Calculated properties

HSE06+D3 run on CS2 (Cmce, #64), at 0.5 GPa finished: average volume per atom = 27 Å3/atom
r²SCAN run on L12 Pd3Pb finished: 589 nm reflectivity = 69.33 %, real part of the complex refractive index at 589 nm = 3.169, imaginary refractive index (589 nm) = 4.893, imaginary refractive index (193 nm) = 1.773
LAK run on Na5LiSbAs (R3m) finished: calculated minimum direct energy gap = 0.784 eV
rVV10 run on C28H20F4N6 (P2_1/m, #11), at 1.5 GPa (remark: without LO-TO splitting) finished: maximum zone-center phonon frequency (no LO-TO splitting) = 3374 cm-1
HSE06+D3(BJ) run on C10H24P2O4 (C2/m, #12), +1% uniaxial strain along [001] finished: calculated minimum direct energy gap = 5.058 eV
HSE06 run on CuSi (Immm) finished: calculated E_gap = 0.0 eV
HSE06 run on Ba2ScNbO6 (Amm2, #38) finished: calculated minimum direct energy gap = 2.802 eV
PBEsol run on HfZr2VN4 (Cm, #8), +1.5% uniaxial strain along [100] finished: longest N–neighbour distance in the first coordination sphere = 2.306 Å, mean strain normal to the load axis = -0.399 %
optPBE-vdW run on CTe2 (P4_2/mnm, #136) finished: average volume per atom = 39 Å3/atom
MACE-MPA-0 (machine-learned potential) run on Cu5Cd2Al (I4/mmm, #139) finished: c44 = 70.72 GPa, ν (Hill average) = 0.343, polycrystalline longitudinal sound velocity = 4.346 km/s, polycrystalline shear wave velocity = 2.124 km/s, Debye temperature (elastic) = 292.3 K
SevenNet-l3i5 (machine-learned potential) run on SrBaNb2O6 (P4/mmm, #123) finished: bulk modulus B_0 = 168 GPa
PBEsol+DMFT run on CuGeOS (P4/nmm, #129) finished: max. long-lived d moment (PM state) = 0.021 μ_B, highest instantaneous on-site magnetic moment of the d electrons = 0.482 μ_B, quasiparticle mass enhancement factor m*/m_b = 1.017
HSE06 run on HfZr5Se6 (P-62m, #189) finished: c33 = 196.3 GPa, c44 = 68.90 GPa, ν (Hill average) = 0.318, polycrystalline longitudinal sound velocity = 4.943 km/s, polycrystalline shear wave velocity = 2.555 km/s, Debye temperature (elastic) = 302.8 K
HSE06 run on La3Y2LuO9 (P3m1, #156), -1.5% biaxial strain in the (10-10) plane finished: calculated E_gap = 4.9 eV
r²SCAN run on MnNiGe (P6_3/mmc, #194), spins up-up-down-down finished: magnetic moment per atom = 0.0 μB/atom
rVV10 run on Ta3ReS6Se2 (Imm2, #44) finished: formation enthalpy = -0.9 eV per atom
r²SCAN+D3(BJ) run on ZrTiS4 (P2/m), -1.5% biaxial strain in the (100) plane finished: strain energy per atom = 5.697 meV atom⁻¹, direction-averaged in-plane stress σ_ip (positive for tension) = -2.815 GPa
OFR2 run on Ca4CdSn2 (R-3m), at 4 GPa finished: D(E) averaged from about 0.2 eV below to about 0.2 eV above E_F = 0.211 states/eV per atom
PBEsol run on Mn2IrCo2PdGa2 (P-4m2, #115), at 8 GPa finished: 589 nm reflectivity = 52.09 %, real part of the complex refractive index at 193 nm = 1.538, imaginary refractive index (193 nm) = 1.771
vdW-DF-cx run on Cu2HgSnSSe3 (Cm), -1% uniaxial strain along [001] finished: average volume per atom = 24 Å3/atom
HSE06 run on C6H18Cr2N12 (R-3, #148), at 1 GPa finished: max. atomic spin moment m_s = 2.724 μ_B
PET-OMat-S (machine-learned potential) run on TbMnSb2 (P4/nmm) finished: formation enthalpy = -0.5 eV per atom
HSE12 run on Al3GaO4 (C2, #5), +2% biaxial strain in the (001) plane finished: calculated E_gap = 3.6 eV
PET-OMat-S (machine-learned potential) run on TiMo4In (F-43m, #216) finished: Hill shear modulus = 58.26 GPa, VRH Young's modulus = 157.5 GPa, c11 = 239.1 GPa, c12 = 145.6 GPa, c44 = 67.52 GPa, ν (Hill average) = 0.351
MACE-MPA-0 (machine-learned potential) run on Ta7V (Pmmm, #47) finished: average volume per atom = 18 Å3/atom
PBEsol run on SrLu2HfO6 (R-3), -2% biaxial strain in the (0001) plane finished: average volume per atom = 14 Å3/atom
PBEsol+D3(BJ) run on Ag2CdSiS2Se2 (C2, #5), +1.6% biaxial strain in the (001) plane finished: m_h* (harmonic average over directions) = 1.005 m_e
PET-OMat-S (machine-learned potential) run on RbRhS2 (R-3m) finished: formation enthalpy = -0.7 eV per atom
r²SCAN run on V2Al (Cmcm) finished: lowest optical phonon frequency at Γ (imaginary shown as negative) = 164.9 cm-1
PBEsol run on In4Al3NAs6 (R3m), +4.5% biaxial strain in the (0001) plane finished: calculated E_gap = 0.0 eV
PBEsol run on Zn3Al2S5Se (R3, #146), +3% biaxial strain in the (0001) plane finished: m_h* (harmonic average over directions) = 1.288 m_e, median photon energy hν for optical transitions = 5.942 eV, strain energy per atom = 10.12 meV atom⁻¹, direction-averaged in-plane stress σ_ip (positive for tension) = 2.692 GPa
PBEsol+DMFT run on Hf2RhHg3 (P4mm, #99) finished: max. long-lived d moment (PM state) = 0.059 μ_B, highest instantaneous on-site magnetic moment of the d electrons = 1.181 μ_B, quasiparticle mass enhancement factor m*/m_b = 1.018